Computed values

HSE06 gives a neutral Ge-on-Sr antisite in SrGeSe3 (C2/m) (30-atom cell) a calculated largest energy gap near the Fermi level of 1.899 eV and a calculated HOMO-LUMO gap of 1.899 eV.
optB86b-vdW gives thallium pentaphosphide (Pmc2₁, orthorhombic) a calculated largest energy gap near the Fermi level of 1.192 eV and a calculated HOMO-LUMO gap of 1.192 eV.
r2SCAN gives the neutral v_Cd defect (site 7 of 7) in Cd₇Se₆Te (R3m, rhombohedral) (42-atom simulation cell) (remark: doubtful) a calculated largest energy gap near the Fermi level of 0.765 eV.
HSE06 predicts that the Sb_Te defect (next to 2 Mo and 1 W) in ordered W₀.₂₅Mo₀.₇₅Se₁.₅Te₀.₅ (Pm, monoclinic) (substituted fraction x = 1/4) has a calculated largest energy gap near the Fermi level of 0.597 eV and a calculated HOMO-LUMO gap of 0.000 eV.
LC-ωPBE gives TlCu₂TaS₄ (Pm, monoclinic) a calculated largest energy gap near the Fermi level of 7.527 eV and a calculated HOMO-LUMO gap of 7.527 eV.
r2SCAN predicts that Cd3SSe2 (Cc) has a calculated largest energy gap near the Fermi level of 1.176 eV and a calculated HOMO-LUMO gap of 1.176 eV.
HISS predicts that the Ti_Sb defect in KB₂SbO₆ (R3̄, rhombohedral) (substituted fraction x = 1/4) has a calculated largest energy gap near the Fermi level of 5.095 eV, a calculated HOMO-LUMO gap of 0.488 eV, a total spin moment ms of the cell of 1 Bohr magnetons and a maximum site-projected spin moment of 0.118 Bohr magnetons.
revM11 gives a neutral S-on-Se antisite (site 2 of 3) in Cd3Zn4S4Se3 (R3m) (42-atom cell) a calculated largest energy gap near the Fermi level of 6.856 eV and a calculated HOMO-LUMO gap of 6.856 eV.